We ran r2SCAN with semicore states on a Zn atom (bonded to 4 O at 1.93 to 2.00 Å) in amorphous In-Ga-Zn oxide (In:Ga:Zn = 2:1:2) (defect-free, quenched sample 2) (remark: such values missed their lab check; a learned potential made the glass) and found that its quadrupole coupling C_Q of ⁶⁷Zn is -8.8 MHz.
We ran r2SCAN with semicore states on a Zn atom (bonded to 4 O at 1.91 to 1.96 Å) in amorphous mixed oxide of indium, gallium and zinc in the atomic proportions 2:2:1 (quenched structure 6, no defects) (remark: such values missed their lab check; a learned potential made the glass; the sign means little, as η is near 1) and found that its quadrupole coupling C_Q of ⁶⁷Zn is 6.1 MHz.
We ran LAK on r2SCAN geometries on a Zn atom (with a share of the trapped electrons; neighbours O at 2.06, 2.10 and 2.24 Å; nearest metal Zn at 2.57 Å; 1.67 Å from the defect) at an O vacancy (charge 0; the missing O was bonded to 1 In and 2 Zn; nearest metals Zn at 1.7 Å, Zn at 1.7 Å, In at 2.5 Å, Ga at 3.6 Å and Zn at 3.6 Å) in amorphous InGaZnO4 (cooled at 270 K/ps) (remark: such values missed their lab check; a learned potential made the glass) and found that its quadrupole coupling C_Q of ⁶⁷Zn is 19.6 MHz and its field-gradient asymmetry η is 0.77.
When a Zn atom (bonded to 5 O at 1.94 to 2.34 Å) in amorphous mixed oxide of indium, gallium and zinc in the atomic proportions 4:1:1 (quenched structure 4, no defects) is calculated with r2SCAN with semicore states (remark: such values missed their lab check; a learned potential made the glass), the quadrupole coupling C_Q of ⁶⁷Zn is 13.1 MHz.
We ran HSE06 on r2SCAN geometries on a Zn atom (bonded to 4 O; 3.51 Å from the defect) at interstitial H (charge -1; as H on metal; nearest metals Zn at 1.7 Å, Zn at 1.7 Å, In at 2.6 Å, Zn at 2.8 Å and Zn at 3.0 Å) in amorphous In-Zn oxide (In:Zn = 1:3) (remark: such values missed their lab check; a learned potential made the glass; usually not the lowest form at this charge; includes a lasting rearrangement of the glass) and found that its quadrupole coupling C_Q of ⁶⁷Zn is 12.6 MHz.
We ran DFT-r2SCAN on a Zn atom (bonded to 4 O; 3.34 Å from the defect) at an O vacancy (charge +2; the missing O was bonded to 1 In and 2 Ga; nearest metals In at 2.0 Å, Ga at 2.6 Å, Ga at 2.7 Å, Zn at 3.1 Å and Zn at 3.3 Å) in amorphous mixed oxide of indium, gallium and zinc in the atomic proportions 2:1:1 (remark: such values missed their lab check; a learned potential made the glass) and found that its quadrupole coupling C_Q of ⁶⁷Zn is -33.4 MHz and its field-gradient asymmetry η is 0.82.
When a Zn atom (bonded to 4 O at 1.96 to 2.01 Å) in amorphous mixed oxide of indium, gallium and zinc in the atomic proportions 1:1:4 (quenched structure 2, no defects) is calculated with HSE06 on r2SCAN geometries (remark: such values missed their lab check; a learned potential made the glass; the sign means little, as η is near 1), the quadrupole coupling C_Q of ⁶⁷Zn is 13.1 MHz.
We ran HSE06 on r2SCAN geometries on a Zn atom (bonded to 4 O; 3.71 Å from the defect) at interstitial H (charge -1; as a hydroxyl; nearest metals Ga at 2.3 Å, Ga at 2.5 Å, Ga at 2.6 Å, Zn at 3.1 Å and Zn at 3.1 Å) in amorphous Ga-Zn oxide (Ga:Zn = 1:2) (remark: such values missed their lab check; a learned potential made the glass; metals trap two of the electrons, and in HSE06 such forms are almost never as stable as charge +1) and found that its quadrupole coupling C_Q of ⁶⁷Zn is 15.9 MHz.
We ran DFT-r2SCAN on a Zn atom (bonded to 5 O at 1.94 to 2.29 Å) in amorphous mixed oxide of indium, gallium and zinc in the atomic proportions 3:1:2 (quenched structure 2, no defects) (remark: such values missed their lab check; a learned potential made the glass) and found that its quadrupole coupling C_Q of ⁶⁷Zn is 25.9 MHz and its field-gradient asymmetry η is 0.69.
When a Zn atom (bonded to 4 O; 3.58 Å from the defect) at an O vacancy holding one H (charge -1; as H on metal; the missing O was bonded to 1 In and 2 Zn; nearest metals Zn at 1.9 Å, Zn at 2.2 Å, In at 2.4 Å, In at 2.8 Å and Zn at 3.1 Å) in amorphous In-Ga-Zn oxide (In:Ga:Zn = 2:1:3) is calculated with HSE06 on r2SCAN geometries (remark: such values missed their lab check; a learned potential made the glass; it may ionize in a larger cell; metals trap two of the electrons, and in HSE06 such forms are almost never as stable as charge +1), the quadrupole coupling C_Q of ⁶⁷Zn is -25.7 MHz.
We ran LAK on r2SCAN geometries on a Zn atom (bonded to 3 O; 3.76 Å from the defect) at interstitial H (charge +1; as a hydroxyl; nearest metals Ga at 2.3 Å, Zn at 2.6 Å, Ga at 2.7 Å, Zn at 2.9 Å and Zn at 3.1 Å) in amorphous gallium-zinc oxide (1:5 Ga:Zn) (remark: such values missed their lab check; a learned potential made the glass) and found that its quadrupole coupling C_Q of ⁶⁷Zn is 49.8 MHz.
We ran DFT-r2SCAN on a Zn atom (bonded to 4 O; 3.26 Å from the defect) at an O vacancy holding one H (charge +1; as H on metal; the missing O was bonded to 2 In and 1 Ga; nearest metals In at 2.0 Å, In at 2.1 Å, Ga at 3.0 Å, In at 3.3 Å and Zn at 3.3 Å) in amorphous In-Ga-Zn oxide (In:Ga:Zn = 1:2:1) (remark: such values missed their lab check; a learned potential made the glass) and found that its quadrupole coupling C_Q of ⁶⁷Zn is -16.2 MHz and its field-gradient asymmetry η is 0.41.
When a Zn atom (neighbours O at 1.93, 2.08, 2.12 and 2.12 Å; H at 1.78 Å; nearest metal In at 3.08 Å; 1.78 Å from the defect) at an O vacancy holding two H (charge 0; as two H on metals; the missing O was bonded to 2 In and 2 Zn; nearest metals Zn at 1.9 Å, In at 2.2 Å, Zn at 2.5 Å, In at 2.5 Å and Zn at 3.0 Å) in amorphous mixed oxide of indium, gallium and zinc in the atomic proportions 3:1:1 is calculated with LAK on r2SCAN geometries (remark: such values missed their lab check; a learned potential made the glass; the sign means little, as η is near 1), the quadrupole coupling C_Q of ⁶⁷Zn is 21.6 MHz and the field-gradient asymmetry η is 1.
We ran HSE06 on r2SCAN geometries on a Zn atom (bonded to 4 O; 3.23 Å from the defect) at an O vacancy holding one H (charge +1; as H on metal; the missing O was bonded to 3 Ga; nearest metals Ga at 1.7 Å, Ga at 2.0 Å, Ga at 2.7 Å, Zn at 3.2 Å and Zn at 3.2 Å) in amorphous Ga-Zn oxide (Ga:Zn = 1:1) (remark: such values missed their lab check; a learned potential made the glass) and found that its quadrupole coupling C_Q of ⁶⁷Zn is -27.8 MHz.
When a Zn atom (bonded to 4 O; 2.10 Å from the defect) at an O vacancy (charge +2; the missing O was bonded to 1 In, 1 Ga and 1 Zn; nearest metals Zn at 2.1 Å, Ga at 2.4 Å, In at 2.5 Å, In at 3.0 Å and Zn at 3.0 Å) in amorphous In-Ga-Zn oxide (In:Ga:Zn = 4:2:3) is calculated with DFT-r2SCAN (remark: such values missed their lab check; a learned potential made the glass), the quadrupole coupling C_Q of ⁶⁷Zn is -22.7 MHz and the field-gradient asymmetry η is 0.69.
When a Zn atom (bonded to 4 O at 1.89 to 2.12 Å) in amorphous In-Zn oxide (In:Zn = 1:2) (defect-free, quenched sample 2) is calculated with LAK on r2SCAN geometries (remark: such values missed their lab check; a learned potential made the glass), the quadrupole coupling C_Q of ⁶⁷Zn is -27.7 MHz.